Within DFT (PBEsol), MgIn2TiN4 [P-6m2] is found to have a cell length a of 3.520 Å, a cell parameter along the c axis of 9.830 Å, a theoretical density of 5.633 g cm⁻³, a mean distance to the closest neighbouring atom of 2.070 Å and a mean nearest-neighbour (NN) distance of indium for a coordination number of 4 of 2.142 Å.